Calculated properties

Mg2Al2S2Se3 in P-3m1; r2SCAN (remark: doubtful: it includes the strain energy of another functional's geometry); E_form -1.3 eV atom⁻¹
Fe4CoCu3B4 in Amm2; r2SCAN; E_form -0.1 eV atom⁻¹
PtPdPb4 in P4/mmm; TM (remark: doubtful: it includes the strain energy of another functional's geometry); E_form -0.1 eV atom⁻¹
AgGaY in No. 12; PET-OMAD-S (machine-learned potential); E_form -0.5 eV atom⁻¹
GeNi₂Pt₂Si in No. 99; RPA@PBEsol (remark: doubtful: it includes the strain energy of another functional's geometry); E_form -0.5 eV atom⁻¹
Ni2AuIn2 in P3m1; PET-OMat-S (machine-learned potential); E_form -0.2 eV atom⁻¹
MnCoGa in I4mm; rMS-RPBEl; E_form -0.3 eV atom⁻¹
Hf₃In₂Ir₂MgNi in No. 38; r2SCAN; E_form -0.6 eV atom⁻¹